First-principles data

Within r2SCAN, orthorhombic LaScCo10 [Pmmm] is found to have an unscreened plasma frequency of 3.45 eV, an rms band velocity at the Fermi level of 2.85 ×10⁵ m/s, a bulk resistivity × electron mean free path of 17.2 ×10⁻¹⁶ Ω m², a minimum plasma energy ħω_p of 2.82 eV, a maximum Drude plasma frequency of 4.05 eV and a resistivity–mean free path product along the best axis of 14.2 ×10⁻¹⁶ Ω m².